Computed values

compound	space group	case	method	remark	maximum zone-center phonon frequency (no LO-TO splitting) [1/cm]
In4GaAsSb4	Imm2	at 1.5 GPa	r²SCAN	without LO-TO splitting	215
HfMoSn2S8	C2/m, No. 12	-	r²SCAN	without LO-TO splitting	340